| compound | symmetry | method | result |
|---|---|---|---|
| NbV6W5 | Immm | DFT (r2SCAN) | volume-normalized absorption cross section of a small nanosphere in water (400–700 nm) 11 μm²/μm³; volume-normalized absorption cross section of a small nanosphere in water (700–1350 nm) 5.1 μm²/μm³ |
| LiPdPSe₄ | I4/mcm | hybrid DFT (HSE06) | calculated minimum direct band gap 2.00 eV; calculated band gap including spin-orbit coupling 1.52 eV |
| Pd8BAs2 | C2/m | DFT (r2SCAN) | reflectivity at 450 nm 47 %; reflectivity at 550 nm 51 %; reflectivity at 633 nm 55 %; reflectivity at 650 nm 56 % |
| TlBa₃IrO₆ | R3̄c | DFT (r2SCAN) | hole eff. mass (ab plane) 7.9 mₑ; hole effective mass along c 1.1 mₑ |
| ZrPd₂Pt₅ | I4/mmm | DFT (r2SCAN) | shortest Pd–Pt bond length 2.78 Å; smallest platinum–platinum separation d_min 2.80 Å; shortest Zr–Pt bond length 2.80 Å |
| Sc6Ir5Pd | Cmmm | DFT (r2SCAN) | average net Bader charge per Sc atom 1.63 e; average net Bader charge per Ir atom -1.72 e; average net Bader charge per Pd atom -1.17 e |
| Tl4InCl5 | I4 | r²SCAN+rVV10 | atomic volume 30.9 Å³/atom |
| Sr₂Ni₃CuSn₄ | P4̄m2 | DFT (r2SCAN) | atomic volume 21.0 Å³/atom |
| KPbBiBr₆ | P3̄1c | r²SCAN+rVV10 | m_e* 0.70 mₑ |
| Sc₅Mg₂Ni₂Pd | P4/mbm | DFT (r2SCAN) | reflectivity at 450 nm 52 %; reflectivity at 550 nm 50 %; reflectivity at 633 nm 57 %; reflectivity at 650 nm 59 % |
| BaAu2Bi2 | P21/m | r²SCAN+rVV10 | average atomic basin volume of barium from Bader analysis 28.2 Å³; average atomic basin volume of gold from Bader analysis 27.4 Å³; average atomic basin volume of bismuth from Bader analysis 29.4 Å³ |
| Zn₃Co₂Al₄O₁₂ | C2/m | r²SCAN+U shifted to the HSE06 gap | refractive index at 589 nm for light polarized along b 1.94; 589 nm refractive index for polarization 26° off the c-axis 1.95; n (λ = 589 nm, E at 51° to a) 2.00 |
| NdAu₂Ge₂ | I4/mmm | DFT (r2SCAN) | G 35.9 GPa; modulus of elasticity in tension 96.6 GPa; Poisson's coefficient ν 0.35; density 11.1 g/cm³; modulus of hydrostatic compression 103 GPa; universal anisotropy index (5G_V/G_R + K_V/K_R − 6) 0.54 |
| ZrTi₂ZnC | P4/mmm | DFT (r2SCAN) | atomic volume 15.7 Å³/atom |
| weberite-type Na₂MgFeF₇ | - | r²SCAN+U shifted to the HSE06 gap | n_a(589 nm) 1.43; refractive index at 589 nm for light polarized along b 1.43; index of refraction along c at a wavelength of 589 nm 1.42 |
| TiMn₂Fe | F4̄3m | DFT (r2SCAN) | μ_0M 0.44 T; spin polarization at the Fermi level -69 % |